First-principles data

- isolated neutral Ga–Hf diatomic system, lowest electronic state found, head-on collision, vs. center-of-mass energy: scalar-relativistic r²SCAN (remark: not checked against measurements; lacks spin-orbit coupling, which matters here) classical turning point at 1 eV 1.992 angstrom, classical turning point at 3 eV 1.858 angstrom, classical turning point at 10 eV 1.630 angstrom, classical turning point at 30 eV 1.384 angstrom, classical turning point at 100 eV 1.111 angstrom
- an isolated pair of neutral Fe and Te atoms, lowest electronic state found, head-on collision, by centre-of-mass energy: scalar-relativistic ωB97M-V (remark: not checked against measurements) classical turning point at 1 eV 1.865 angstrom, classical turning point at 3 eV 1.776 angstrom, classical turning point at 10 eV 1.604 angstrom, classical turning point at 30 eV 1.385 angstrom, classical turning point at 100 eV 1.109 angstrom, classical turning point at 300 eV 0.863 angstrom
- an isolated pair of neutral Cl and Co atoms, lowest electronic state found, head-on collision, by centre-of-mass energy: scalar-relativistic PBE0 (remark: not checked against measurements) classical turning point at 1000 eV 0.4783 angstrom, classical turning point at 3000 eV 0.3214 angstrom
- isolated neutral Be–O diatomic system, lowest electronic state found, head-on collision, vs. center-of-mass energy: scalar-relativistic PBE0 (remark: not checked against measurements) classical turning point at 1 eV 0.989 angstrom, classical turning point at 3 eV 0.952 angstrom, classical turning point at 10 eV 0.863 angstrom, classical turning point at 30 eV 0.725 angstrom, classical turning point at 100 eV 0.4998 angstrom, classical turning point at 300 eV 0.3169 angstrom
- isolated neutral S–Bi diatomic system, lowest electronic state found, head-on collision, vs. center-of-mass energy: scalar-relativistic PBE0 (remark: not checked against measurements; lacks spin-orbit coupling, which matters here) classical turning point at 1 eV 1.839 angstrom, classical turning point at 3 eV 1.770 angstrom, classical turning point at 10 eV 1.622 angstrom, classical turning point at 30 eV 1.411 angstrom, classical turning point at 100 eV 1.122 angstrom
- an isolated pair of neutral Be and Ta atoms, lowest electronic state found, head-on collision, by centre-of-mass energy: scalar-relativistic LDA (remark: not checked against measurements) classical turning point at 300 eV 0.575 angstrom, classical turning point at 1000 eV 0.3841 angstrom, classical turning point at 3000 eV 0.246 angstrom
- isolated neutral Cl–Cr diatomic system, lowest electronic state found, head-on collision, vs. center-of-mass energy: scalar-relativistic MP2 (remark: not checked against measurements) classical turning point at 1000 eV 0.4708 angstrom, classical turning point at 3000 eV 0.3114 angstrom
- an isolated pair of neutral Sc and Mo atoms, lowest electronic state found, head-on collision, by centre-of-mass energy: scalar-relativistic Hartree-Fock (remark: not checked against measurements) classical turning point at 10 eV 1.595 angstrom, classical turning point at 30 eV 1.321 angstrom, classical turning point at 100 eV 1.040 angstrom, classical turning point at 300 eV 0.809 angstrom, classical turning point at 1000 eV 0.577 angstrom, classical turning point at 3000 eV 0.3953 angstrom
- isolated neutral Ar–Ar diatomic system, lowest electronic state found, head-on collision, vs. center-of-mass energy: scalar-relativistic LDA (remark: the same calculation in r2SCAN missed its lab check on noble gases' repulsion below 80 eV) classical turning point at 1000 eV 0.4543 angstrom, classical turning point at 3000 eV 0.2929 angstrom
- isolated neutral Cr–Ge diatomic system, lowest electronic state found, head-on collision, vs. center-of-mass energy: scalar-relativistic MP2 (remark: not checked against measurements) classical turning point at 1000 eV 0.535 angstrom, classical turning point at 3000 eV 0.3778 angstrom
- isolated neutral Cu–Br diatomic system, lowest electronic state found, head-on collision, vs. center-of-mass energy: scalar-relativistic ωB97M-V (remark: not checked against measurements) classical turning point at 1000 eV 0.581 angstrom, classical turning point at 3000 eV 0.4042 angstrom
- isolated neutral Ca–Ag diatomic system, lowest electronic state found, head-on collision, vs. center-of-mass energy: scalar-relativistic Hartree-Fock (remark: not checked against measurements) classical turning point at 1000 eV 0.593 angstrom, classical turning point at 3000 eV 0.4036 angstrom
- isolated neutral Ru–Ru diatomic system, lowest electronic state found, head-on collision, vs. center-of-mass energy: scalar-relativistic r²SCAN (remark: not checked against measurements) classical turning point at 1 eV 1.676 angstrom, classical turning point at 3 eV 1.613 angstrom, classical turning point at 10 eV 1.491 angstrom, classical turning point at 30 eV 1.332 angstrom, classical turning point at 100 eV 1.116 angstrom, classical turning point at 300 eV 0.907 angstrom
- isolated neutral H–Mo diatomic system, lowest electronic state found, head-on collision, vs. center-of-mass energy: scalar-relativistic LDA (remark: not checked against measurements) classical turning point at 1 eV 1.168 angstrom, classical turning point at 3 eV 1.090 angstrom, classical turning point at 10 eV 0.931 angstrom, classical turning point at 30 eV 0.735 angstrom, classical turning point at 100 eV 0.518 angstrom, classical turning point at 300 eV 0.3377 angstrom
- isolated neutral P–Zr diatomic system, lowest electronic state found, head-on collision, vs. center-of-mass energy: scalar-relativistic ωB97M-V (remark: not checked against measurements) classical turning point at 1000 eV 0.525 angstrom, classical turning point at 3000 eV 0.3517 angstrom
- isolated neutral Al–K diatomic system, lowest electronic state found, head-on collision, vs. center-of-mass energy: scalar-relativistic Hartree-Fock (remark: not checked against measurements) classical turning point at 1000 eV 0.4246 angstrom, classical turning point at 3000 eV 0.2597 angstrom
- isolated neutral Ni–Pd diatomic system, lowest electronic state found, head-on collision, vs. center-of-mass energy: scalar-relativistic Hartree-Fock (remark: not checked against measurements) classical turning point at 1 eV 1.999 angstrom, classical turning point at 3 eV 1.828 angstrom, classical turning point at 10 eV 1.589 angstrom, classical turning point at 30 eV 1.340 angstrom, classical turning point at 100 eV 1.058 angstrom, classical turning point at 300 eV 0.822 angstrom
- an isolated pair of neutral H and Ba atoms, lowest electronic state found, head-on collision, by centre-of-mass energy: scalar-relativistic PBE0 (remark: not checked against measurements) classical turning point at 1 eV 1.464 angstrom, classical turning point at 3 eV 1.335 angstrom, classical turning point at 10 eV 1.100 angstrom, classical turning point at 30 eV 0.849 angstrom, classical turning point at 100 eV 0.583 angstrom, classical turning point at 300 eV 0.3747 angstrom
- isolated neutral Zn–In diatomic system, lowest electronic state found, head-on collision, vs. center-of-mass energy: scalar-relativistic Hartree-Fock (remark: not checked against measurements) classical turning point at 1000 eV 0.628 angstrom, classical turning point at 3000 eV 0.4538 angstrom
- isolated neutral Ne–Tc diatomic system, lowest electronic state found, head-on collision, vs. center-of-mass energy: scalar-relativistic MP2 (remark: not checked against measurements) classical turning point at 1000 eV 0.4764 angstrom, classical turning point at 3000 eV 0.3113 angstrom
- isolated neutral H–Pd diatomic system, lowest electronic state found, head-on collision, vs. center-of-mass energy: scalar-relativistic PBE0 (remark: not checked against measurements) classical turning point at 1000 eV 0.1922 angstrom, classical turning point at 3000 eV 0.1032 angstrom
- isolated neutral Zn–Rh diatomic system, lowest electronic state found, head-on collision, vs. center-of-mass energy: scalar-relativistic r²SCAN (remark: not checked against measurements) classical turning point at 1 eV 1.862 angstrom, classical turning point at 3 eV 1.749 angstrom, classical turning point at 10 eV 1.552 angstrom, classical turning point at 30 eV 1.329 angstrom, classical turning point at 100 eV 1.069 angstrom, classical turning point at 300 eV 0.834 angstrom
- isolated neutral H–Cl diatomic system, lowest electronic state found, head-on collision, vs. center-of-mass energy: scalar-relativistic ωB97M-V (remark: not checked against measurements) classical turning point at 1 eV 0.883 angstrom, classical turning point at 3 eV 0.842 angstrom, classical turning point at 10 eV 0.745 angstrom, classical turning point at 30 eV 0.605 angstrom, classical turning point at 100 eV 0.4148 angstrom, classical turning point at 300 eV 0.2433 angstrom
- isolated neutral Mn–Ga diatomic system, lowest electronic state found, head-on collision, vs. center-of-mass energy: scalar-relativistic MP2 (remark: not checked against measurements) classical turning point at 1 eV 2.123 angstrom, classical turning point at 3 eV 1.857 angstrom, classical turning point at 10 eV 1.536 angstrom, classical turning point at 100 eV 0.982 angstrom, classical turning point at 300 eV 0.754 angstrom, classical turning point at 1000 eV 0.532 angstrom